hydroxylated α-cristobalite SiO2(101) (single silanols, 4.9 OH/nm²), C atom (in C16H36MgN4; bonded to 2 N and C; one of 2 alike) of reacted bis(N,N'-diisopropylacetamidinato)magnesium (turned into C16H36MgN4 (with H2 from the slab, on O)), coverage = 0.61/nm2 | PBEsol ΔSCF on r²SCAN+rVV10 geometries (remark: not checked against measurements; other products may be lower) | core-level C 1s binding-energy shift (relative to C bonded to 2 N and C in gaseous Mg(iPr-amd)2) 1.36 eV
Ru(0001) with 1 ML of H in fcc sites, C atom (in CH4, which has no bond to the surface; bonded to 4 H) of reacted AlMe2(OiPr) (split into C4H10AlO (on Ru) and CH4 (with H from the slab, with no bond to the surface)), coverage = 0.99/nm2 | RPBE ΔSCF on r²SCAN+rVV10 geometries (remark: not checked against measurements; other products may be lower; the hole is probably overscreened in this small cell) | ΔE_B(C 1s) relative to C bonded to 3 H and Al in AlMe2(OiPr)(g), after adding the adsorbate-free surface's work function Φ -0.02 eV